DFT results

crystal & space group & case & functional & remark & result \\
\hline
(101) CrRu5Al4 surface & P4/mmm & slab thickness = 11.6 Å & r2SCAN & doubtful & vacuum work function 4.0 eV \\
Cu2Sn3 & P63/mmc & - & r2SCAN & - & length of lattice vector a 4.341 Å; lattice constant c 12.65 Å; mass per unit volume 7.772 g cm⁻³; mean nearest-neighbor separation 2.648 Å; closest atom–atom distance 2.516 Å \\
WPt2Cu & P4/mmm & neutral O interstitial, 32-atom cell & r2SCAN & - & density of states N(E) averaged over approximately E_F ± 0.4 eV 0.502 states/eV per atom \\
Ti5Mo2C7 & R-3m & V substituting for Ti (site 1 of 3), 20% V & r2SCAN+SOC & - & density of states N(E) averaged over approximately E_F ± 0.4 eV 0.312 states/eV per atom \\
TiPtAuCu & I-4m2 & - & r2SCAN & - & density of states N(E) averaged over approximately E_F ± 0.4 eV 0.726 states/eV per atom \\
(101) Nb5Ga3 surface & I4/mcm & slab thickness = 4.5 Å & r2SCAN & - & vacuum work function 4.1 eV \\
(100) InAl4Sb5 surface & I-4m2 & slab thickness = 6.6 Å & WC & - & electron affinity χ 4.7 eV \\
Ca2Mg3Ag & P63/mmc & (10-10) surface, 15.8 Å film & LDA & - & vacuum work function 3.2 eV \\
Sn7SiGe8 & P1 & neutral Si-on-Sn antisite (site 1 of 7), 32-atom cell, from the pure elements & SG4 & doubtful: it includes the strain energy of another functional's geometry & energy of formation 0.4 eV \\
Ba8Sr6Ir & R-3 & La substituting for Ba (12-fold site), 1 in 16 & HSE06 & - & substitution energy E_sub 0.8 eV \\
Sc6SiSe5 & - & (010)-oriented film, approx. thickness: 12 Å, orientation: {110} (parent cubic basis), substitution: Fe for outermost Sc & HSE06 & - & density of states N(E) averaged over approximately E_F ± 0.2 eV 0.130 states/eV per atom; spin polarization near E_F -43.14 %; maximum spin magnetic moment on a single atom 3.021 μB \\
LiLa2SbO6 & P21/c & - & HSE06 & - & calculated minimum direct band gap 6.343 eV \\
BaZrPd2Sb2 & P-3m1 & - & PBEsol & - & density of states N(E) averaged over approximately E_F ± 0.2 eV 0.510 states/eV per atom; G_VRH 25.51 GPa; E_VRH 68.75 GPa; elastic stiffness constant C11 152.8 GPa; elastic stiffness constant C12 77.80 GPa; elastic stiffness constant C13 43.56 GPa \\
(110) Pt2NiCu3 surface & C2/m & slab thickness = 10.1 Å & r2SCAN & - & density of states N(E) averaged over approximately E_F ± 0.2 eV 0.759 states/eV per atom \\
(10-10) MgScGa surface & P-62m & slab thickness = 12.0 Å & LDA & doubtful: it includes the strain energy of another functional's geometry & surface formation energy 1.5 J m⁻² \\
Zr2Ti3NbN6 & Pm & neutral zirconium-on-titanium antisite (Zr(Ti)) (site 3 of 3), 24-atom host supercell, chemical potentials taken from the elemental phases & r2SCAN+rVV10 & doubtful: it includes the strain energy of another functional's geometry & energy of formation 0.2 eV \\